Calculated properties

Compound & Space group & Case & experiment & Method & Remark & Result \\
\hline
NbNiAl2 & P4/mmm & Si substituting for Al, 1 in 16 & - & rVV10 & - & DOS near E$_{F}$ (about ±0.4 eV) 0.399 states/eV per atom \\
MnNi3 & P63/mmc & (0001) surface, 6.1 Å film & - & r2SCAN & - & mean nearest-neighbor separation 2.470 Å; distance between the top and bottom atomic planes of the slab 4.125 Å; minimum distance between any two atoms 2.456 Å \\
Zr$_{2}$Hf$_{5}$N$_{7}$ & #139 & - & - & r2SCAN & - & E$_{f}$ -1.90 eV/atom \\
GaNi$_{2}$Pt(1 0 0) surface & #119 & d$_{slab}$ = 3.7 Å & - & HISS & - & vacuum work function 4.96 eV \\
Y$_{3}$Sb$_{2}$S(10$\bar{1}$0) surface & #164 & d$_{slab}$ = 14.4 Å & - & HSE03 & - & vacuum work function 3.39 eV \\
Zr$_{3}$HfS$_{6}$Se$_{2}$ & #1 & neutral interstitial lithium atom, 24 atoms per supercell, pure elements as reference & - & MACE-MPA-0+D3(BJ) (machine-learned potential) & - & formation energy -2.32 eV \\
ScPS$_{4}$ & - & neutral vacancy on the sulfur sublattice (site 2 of 4) in a sheet, supercell size: 36 atoms & - & PBEsol & doubtful & IP 5.98 eV \\
Fr4ClBr3 & Pm-3m & neutral Br vacancy, 32-atom cell & - & HSE06 & - & computed maximum gap around the Fermi energy 4.122 eV; computed energy of the lowest unoccupied state relative to the highest occupied state 0.148 eV; total magnetic moment per cell 1 μB; max. atomic spin moment m$_{s}$ 0.011 μB \\
Rh2Cu & P-3m1 & Co substituting for Cu, 1 in 9 & - & HSE06 & doubtful: the cells may be in different spin or electronic states, so their differences needn't come from the stated change & substitution energy -1.09 eV \\
L12 Pd$_{3}$Fe & #221 & substitutional aluminum on the iron site, 25% Al substitution & - & PBEsol & - & cell parameter a 3.831 Å; doped-site bond distance d$_{avg}$, averaged over the 12 nearest neighbours 2.716 Å; change in average atomic volume 0.267 % \\
TiMo3S2Se6 & P3m1 & Cr substituting for Mo (site 2 of 3), 1 in 12 & - & optB88-vdW & - & DOS near E$_{F}$ (about ±0.4 eV) 0.166 states/eV per atom \\
BeZn4S3Te2 & R3m & Ag substituting for Zn (site 3 of 4), 6.25% Ag & - & r2SCAN & doubtful: the moment doesn't fit the electron count, so bands are partly filled on this k-mesh & total magnetic moment per cell 0.556 μB; max. atomic spin moment m$_{s}$ 0.087 μB \\
chalcopyrite CuAlSe2 & I-42d & Hg substituting for Al, 1 in 8 & - & LDA & doubtful: it includes the strain energy of another functional's geometry & substitution energy 2.05 eV \\
ZnSc$_{6}$Te$_{2}$ & #189 & - & - & PET-OMat-S (machine-learned potential) & without LO-TO splitting & highest phonon wavenumber at q = 0 (without LO–TO splitting) 224 1/cm \\
VZrO$_{4}$ & #12 & neutral interstitial argon atom, supercell size: 36 atoms & - & PBE0 & - & computed maximum gap around the Fermi energy 3.843 eV; computed energy of the lowest unoccupied state relative to the highest occupied state 3.843 eV; total magnetic moment per cell 6 μB; max. atomic spin moment m$_{s}$ 0.793 μB \\
AlRh$_{4}$Ca$_{2}$Si$_{3}$ & #115 & neutral vacancy on the aluminum sublattice, 40 atoms per supercell, pure elements as reference & - & PBEsol & doubtful & formation energy 1.31 eV \\
RhBr$_{3}$ & #12 & two-dimensional (2D) nanosheet, 2-layer & - & r2SCAN & - & computed smallest direct gap 1.686 eV \\
HgCd$_{2}$O$_{3}$ & #166 & substitutional gold on the cadmium site, substituted fraction x = 1/8 & - & HSE06 & doubtful: it includes the strain energy of another functional's geometry & substitution energy 3.49 eV \\
AgTiF$_{6}$ & #2 & neutral vacancy on the silver sublattice, supercell size: 32 atoms & - & PBEsol & - & total magnetic moment per cell 1 μB; max. atomic spin moment m$_{s}$ 0.268 μB \\
Ge$_{3}$Cl$_{8}$ & #14 & - & - & rVV10 & - & volume 24.6 A^3/atom \\
Ra$_{2}$AsI & #166 & neutral interstitial iodine, supercell size: 28 atoms & - & PBEsol+SOC & - & total magnetic moment per cell 0.951 μB; magnitude of the largest atomic orbital magnetic moment 0.002 μB \\
ZnTe & P63mc & - & ZnTe (sphalerite, F-43m): band gap = 2.25 eV (at Γ) & HSE06@PBE & - & computed band gap 2.11 eV \\
Ni2AgCuIn8 & P422 & Au substituting for Ni (site 2 of 2), 1 in 4 & - & PBEsol & - & substitution energy -0.06 eV \\
PtNi$_{2}$F$_{8}$(0 0 1) surface & #12 & d$_{slab}$ = 4.2 Å & - & r2SCAN+rVV10 & not the ground state & IP 7.32 eV \\
Sc$_{10}$As$_{3}$Se$_{3}$ & #157 & - & - & r2SCAN & - & DOS near E$_{F}$ (about ±0.4 eV) 0.670 states/eV per atom \\
beta-CrRbCl$_{3}$ & - & - & - & r2SCAN+rVV10 & not the ground state & volume 25.9 A^3/atom \\
AlCu$_{2}$Ca(11$\bar{2}$0) surface & #160 & d$_{slab}$ = 8.3 Å & - & HSE12s & - & vacuum work function 3.69 eV \\
Mn$_{8}$WMoV$_{6}$ & #69 & - & - & r2SCAN & - & volume 12.1 A^3/atom \\
Mn5FeCo6 & Cmmm & (010) surface, 17.9 Å film & - & r2SCAN & - & DOS near E$_{F}$ (about ±0.2 eV) 0.705 states/eV per atom; spin polarisation in the vicinity of the Fermi level 50.09 %; max. atomic spin moment m$_{s}$ 3.664 μB \\
Hf3S4SeTe & Cm & sheet, 1 layer & - & LDA & - & EA 5.21 eV \\
Cu$_{7}$Rh$_{3}$(1 1 0) surface & #12 & d$_{slab}$ = 3.5 Å & - & PBEsol & - & DOS near E$_{F}$ (about ±0.2 eV) 1.354 states/eV per atom \\
ZnHg$_{2}$Cd$_{2}$S$_{5}$(1 0 0) surface & #119 & d$_{slab}$ = 6.1 Å & - & HSEsol & - & EA 4.05 eV \\